Calculated properties

## sodium–copper neutral-atom pair in isolation, lowest electronic state found, positive if the Cu end is positive
scalar-relativistic r2SCAN results
dipole moment (1.6 Å apart): -4.00 D
dipole moment (1.8 Å apart): -4.29 D
dipole moment (2 Å apart): -4.62 D
dipole moment (2.2 Å apart): -4.99 D

## 1H-WSe2 monolayer, free-standing, with one top-side Se point vacancy and one W atom, where it lands from below
r2SCAN+rVV10 results
Bader charge of W: 0.45 e
Hirshfeld moment of W: 4.24 μB
net spin moment: 6 μB
shortest W-Se distance: 2.57 Å
shortest W-W distance: 3.25 Å

## gas-phase reaction Al(hfac)I2 → Al(hfac)I + I, hfac: hexafluoroacetylacetonate
r2SCAN+rVV10//PBE0-D3(BJ) results
remark: not checked against measurements
reaction enthalpy at 298 K: 275.4 kJ/mol

## Mo (No. 229), in uniaxial strain normal to (111), lateral lattice held
RPBE results
remark: past the first instability in r2SCAN
true tensile stress (at 15% tensile strain): 32.2 GPa
true tensile stress (at 18% tensile strain): 34.8 GPa
true tensile stress (at 21% tensile strain): 37.0 GPa
true tensile stress (at 24% tensile strain): 38.8 GPa
true tensile stress (at 27% tensile strain): 40.0 GPa
true tensile stress (at 30% tensile strain): 40.7 GPa

## amorphous SiO2 surface with an OH density of 4.1 nm⁻², reaction O-SiH2(NEt2)* → O-SiH3* + EtN=CHMe (β-hydride elimination; following O-H* + SiH2(NEt2)2 → O-SiH2(NEt2)* + HNEt2; the grafted Si is bonded to one O of the surface), 1.45 nm² cell
r2SCAN+rVV10 results
remark: not checked against measurements; one patch of a glass that a learned potential made
reaction energy (to the separated products): 2.26 eV
reaction energy (to the adsorbed products, before desorption): 1.39 eV
desorption energy of the gaseous product: 0.87 eV

## the aqueous reaction H2O + H14Si9 (SMILES [SiH2]1[SiH]2[SiH2][SiH]3[SiH2][SiH]1[SiH2][SiH]3[SiH2]2) → H16OSi9 (SMILES O[SiH]1[SiH2][SiH]2[SiH2][SiH]([SiH3])[SiH2][SiH]1[SiH2]2), undissociated molecules at 1 mol/L in pure water, no explicit solvent
r2SCAN-D4/SMD//B3LYP-D4 results
remark: checked against only a few measurements
Gibbs energy of reaction at 25 °C: -33.9 kJ/mol

## hafnon (HfSiO4), (V_O–V_O) defect complex, charge +1, spin 1/2, about C2v symmetry, nucleus: Hf with 6 O at 2.09 to 2.21 Å, 2.93 Å from the atom with the most spin
r2SCAN on HSE06 geometries results
net spin on the atom (in its Voronoi cell): 0.091 electrons

## gas-phase reaction TiCl3(iPr-amd) → TiCl3 + iPr-amd, iPr-amd: N,N'-diisopropylacetamidinato
a collision-limit estimate on ωB97M(2)//PBE0-D3(BJ) results
remark: not checked against measurements
log10 of an upper bound on the high-pressure rate constant in s⁻¹ (200 °C): -19.3
log10 of an upper bound on the high-pressure rate constant in s⁻¹ (300 °C): -12.4
log10 of an upper bound on the high-pressure rate constant in s⁻¹ (400 °C): -7.6

## Σ5 (210)[001] STGB in fcc Ir
RPBE results
remark: not checked against measurements
work of separation: 4.14 J/m²

## amorphous phase of In-Ga-Zn-O with 5:1:3 cation stoichiometry, Zn atom (bonded to 3 O; to 4 O without the defect; 1.73 Å from the defect) at an O vacancy (charge 0; the missing O was bonded to 1 Ga and 2 Zn; nearest metals Ga at 1.6 Å, Zn at 1.7 Å, Zn at 1.7 Å, Zn at 3.0 Å and Zn at 3.2 Å)
HSE06 on r2SCAN geometries results
remark: such values missed their lab check; a learned potential made the glass; the sign means little, as η is near 1
quadrupole coupling C_Q of ⁶⁷Zn: 10.0 MHz

## beta-ZrF4 (100), reaction Zr* + 4 F* + 3 iPrOH(g) → Zr vacancy + ZrF(OiPr)3(g) + 3 HF(g) at a top Zr atom (originally bonded to 6 F), 1.54 nm² cell
r2SCAN+rVV10 results
remark: this method missed its lab check on which materials etch
overall reaction energy per atom removed: 4.71 eV

## Al_Pd in Pd(111) (site depth 4.5 Å)
r2SCAN+rVV10 on rescaled rev-vdW-DF2 geometries results
remark: the same calculation in rev-vdW-DF2 missed its lab check on pure metals
substitution energy (Al taken from solid Al, Pd returned to solid Pd): -2.91 eV

## pseudomorphic Al overlayer on Zr(0001)
r2SCAN+rVV10 results
remark: this method missed its lab check on wetting; the slab's magnetism may be an artefact
energy per atom to add monolayer 1 from the unstrained bulk metal (negative if it wets): -0.42 eV
energy per atom to add monolayer 2 from the unstrained bulk metal: 0.16 eV
energy per atom to add monolayer 3 from the unstrained bulk metal: 0.09 eV
change in surface energy from the first monolayer, against the bulk metal: -0.75 J/m²
binding energy per atom of the first monolayer against free atoms (positive if bound): 4.16 eV
energy per atom to bury the first monolayer under the substrate's top layer: 0.10 eV

## titanium aluminum carbide (Ti2AlC) (No. 194), point defect Co_C
optB86b-vdW on r2SCAN geometries results
remark: not checked against measurements
solution energy (against bulk Co and diamond): 5.09 eV

## reaction Ru(C6H6)(tmm)* → Ru(CH2C(CH)CH2)(C6H6)* + H* on Ru(0001) precovered with 12.6 O per nm², 1.59 nm² cell, tmm: trimethylenemethane
RPBE//rev-vdW-DF2 results
remark: this method puts whole depositions too far uphill; includes a transfer of charge that depends on the cell, and is probably overstated
reaction energy (each species adsorbed separately): 2.32 eV

## vacant O site in amorphous In–Zn oxide (In:Zn = 2:1), 168-atom sample no. 1, Fermi level at the conduction band minimum, against ½O2
DFT-HSE06 results
remark: a learned potential made the glass; not checked against measurements
formation energy at the most stable site (charge +2): 1.32 eV
formation energy at the most stable site (charge 0): 2.08 eV

## amorphous indium gallium oxide (1:1 In:Ga) with one O replaced by F, at an O site originally bonded to Ga at 1.90 Å, Ga at 1.92 Å, In at 2.24 Å, Fermi level at the conduction band minimum, against ½F2 and ½O2
DFT-r2SCAN results
remark: a learned potential made the glass; not checked against measurements; one site in one model; may include the glass's own relaxation
formation energy (charge +1): -0.98 eV

## TiSi2 (Cmcm), off-center Ni on Ti's site
r2SCAN + defect scattering theory results
remark: not checked against measurements
residual resistivity in the dilute limit (averaged over directions): 102 μΩ cm per at.%
residual resistivity in the dilute limit (along a): 80.2 μΩ cm per at.%
residual resistivity in the dilute limit (along b): 175 μΩ cm per at.%
residual resistivity in the dilute limit (along c): 50.8 μΩ cm per at.%

## amorphous Al2O3 with 7.2 OH per nm², reaction PH2(tBu) → PH(tBu)* + H* (PH2(tBu) = (tert-butyl)phosphine), 1.11 nm² cell
r2SCAN+rVV10 results
remark: one patch of a glass that a learned potential made; the slab has a lower form
Bader charge of the reacting O atom at the transition state: -1.50 e
Bader charge of the reacting Al atom at the transition state: 2.56 e
Bader charge of the reacting P atom at the transition state: 1.41 e
Bader charge of the reacting H atom at the transition state: -0.60 e

## gas-phase reaction ReCp(CO)2(py) → ReCp(CO)2 + pyridine, py: pyridine
ωB97M-V//PBE0-D3(BJ) results
remark: not checked against measurements
bond dissociation enthalpy at 298 K: 181.4 kJ/mol
Gibbs energy of reaction at 298 K and 1 bar: 131 kJ/mol
Gibbs energy of reaction at 500 K and 1 bar: 95 kJ/mol
Gibbs energy of reaction at 700 K and 1 bar: 59 kJ/mol

## gaseous COCl2, name: carbonyl chloride
ωB97M-V//ωB97X-D3(BJ) results
O 2p share of the orbital emptied by vertical ionization: 57 %
Cl 3p share of the orbital emptied by vertical ionization: 42 %
root-mean-square radius of the orbital emptied by vertical ionization: 1.7 Å

## gas-phase reaction Ge(OEt)4 → Ge(OH)(OEt)3 + C2H4
PBE0-D3(BJ) results
magnitude of the transition state's imaginary frequency: 1802 cm-1
C-H distance in the transition state (breaking bond): 1.328 Å
O-C distance in the transition state (breaking bond): 1.995 Å
O-H distance in the transition state (forming bond): 1.343 Å

## amorphous Ga-Zn mixed oxide with a molar Ga-to-Zn ratio of 1:1, Ga atom (with a share of the trapped electrons; neighbours O at 1.83, 1.85 and 1.92 Å; nearest metal Zn at 2.51 Å; 1.6 Å from the defect) at an O vacancy holding one H (charge -1; as H on metal; the missing O was bonded to 2 Ga and 2 Zn; nearest metals Ga at 1.5 Å, Ga at 1.6 Å, Zn at 1.9 Å, Zn at 2.4 Å and Zn at 2.9 Å)
DFT-r2SCAN results
remark: not checked against measurements; a learned potential made the glass; metals trap two of the electrons, and in HSE06 such forms are almost never as stable as charge +1; without the cell's charged background, about 0.2 eV higher per unit of positive charge; with the core hole its sign may differ
initial-state Ga 1s binding-energy shift (relative to its element's mean in the defect-free film): 0.09 eV
initial-state Ga 1s binding-energy shift (relative to the same atom without the defect): 0.03 eV

## alpha-AuSe (No. 12), r2SCAN structure, axes b < c < a
DFT-HSE06 results
remark: without dispersion, so weakly bound layers or chains may lie too far apart; its Fermi surface is small, so slight doping could change this greatly
mean Fermi velocity: 3.68 ×10⁵ m/s

## B2 C1 La1 Pt2 (No. 139), r2SCAN structure
DFT-HSE06 results
ballistic conductance per area (across the (001) plane): 0.628 ×10¹⁵ S/m²
ballistic conductance per area (across the (100) plane): 0.519 ×10¹⁵ S/m²
ballistic conductance per area (across the (110) plane): 0.541 ×10¹⁵ S/m²
ballistic conductance per area (across the (101) plane): 0.542 ×10¹⁵ S/m²
ballistic conductance per area (across the (111) plane): 0.557 ×10¹⁵ S/m²

## the gas-phase dissociative electron attachment e⁻ + HCOCl → ClCO⁻ (as loosely held pieces) + H
PBE0-D3(BJ)//ωB97X-D3(BJ) results
remark: not checked against measurements
thermochemical threshold energy at 0 K: 0.74 eV

## Pca2_1 Hf0.5Zr0.5O2:(Ga,Sc) with 3.12% Ga and 3.12% Sc on the cation sublattice and 1.56% charge-compensating V_O on the O sublattice, stress-free, one quasi-random Hf15Zr15GaScO63 cell, uniform polarization reversal through the tetragonal structure
DFT-r2SCAN results
remark: the same calculation in r2SCAN+rVV10 missed its lab check; real films switch at far lower fields
intrinsic coercive field from the path's steepest slope (forward): 11.8 MV/cm
intrinsic coercive field from the path's steepest slope (backward): 7.7 MV/cm

## CH2CO_ads on tungsten (110)
optB88-vdW//rev-vdW-DF2 results
remark: the same calculation in rev-vdW-DF2 missed its lab check on binding energies
harmonic free energy of adsorption at 10 Pa (200 °C): -1.55 eV
harmonic free energy of adsorption at 10 Pa (300 °C): -1.28 eV
harmonic free energy of adsorption at 10 Pa (400 °C): -1.00 eV

## amorphous In-Ga mixed oxide with a molar In-to-Ga ratio of 2:1, O atom (bonded to 3 In and 1 Ga; 3.86 Å from the defect) (the higher in coupling of 2 such) at interstitial H (charge -1; as a hydroxyl; nearest metals Ga at 2.3 Å, In at 2.6 Å, Ga at 2.7 Å, In at 3.0 Å and Ga at 3.5 Å)
LAK on r2SCAN geometries results
remark: such values missed their lab check; a learned potential made the glass; it may ionize in a larger cell; metals trap two of the electrons, and in HSE06 such forms are almost never as stable as charge +1; includes a lasting rearrangement of the glass
quadrupole coupling C_Q of ¹⁷O: 2.86 MHz

## amorphous Ga-Zn oxide (Ga:Zn = 1:5), O atom (neighbours Ga at 1.90 Å (which has 4 O), Zn at 1.96 Å (4 O), Zn at 2.04 Å (4 O), Zn at 2.05 Å (4 O); 2.46 Å from the defect) at interstitial H (charge -1; as H on metal; nearest metals Ga at 1.6 Å, Zn at 2.0 Å, Zn at 2.8 Å, Zn at 2.9 Å and Zn at 3.1 Å)
LAK on r2SCAN geometries results
remark: such values missed their lab check; a learned potential made the glass; usually not the lowest form at this charge; includes a lasting rearrangement of the glass; the sign means little, as η is near 1
quadrupole coupling C_Q of ¹⁷O: 1.93 MHz
field-gradient asymmetry η: 0.90

## WF6 adsorbed on fluorinated rutile SnO2(110), with 4.7 terminal F and 4.7 bridging F per nm², coverage 0.78 per nm², intact
r2SCAN+rVV10 results
shortest nonbonded distance from adsorbate W to surface F: 3.43 Å
largest change in W-F bond length on adsorption: 0.010 Å

## free-standing wurtzite (P6_3mc) AlN(0001) slab with 10 cation layers, 2×2 cell, with 3 × (OH⁻ added on the positive face and H⁺ added on the negative face) per 33 Å² cell
r2SCAN+rVV10 results
remark: not checked against measurements
mean bond length in cation layer 1 (counted from the polarization's positive face): 1.937 Å
mean bond length in cation layer 2 (counted from the polarization's positive face): 1.877 Å
mean bond length in cation layer 3 (counted from the polarization's positive face): 1.890 Å
mean bond length in cation layer 4 (counted from the polarization's positive face): 1.890 Å
mean bond length in cation layer 5 (counted from the polarization's positive face): 1.890 Å
mean bond length in cation layer 6 (counted from the polarization's positive face): 1.890 Å